Computed values

Fe3Al5 (space group No. 123)
functional: DFT (PBEsol)
formation energy: -0.36 eV/atom